Simulation summary

Ta3V7Ge6 in P-62m, hexagonal, biaxially strained by +4.5% in the (10-10) plane by PBEsol -> volume 15.3 Å³/atom
BaSnGe2O7 in Imma, orthorhombic by SevenNet-l3i5+D3(BJ) (machine-learned potential) -> volume 11.9 Å³/atom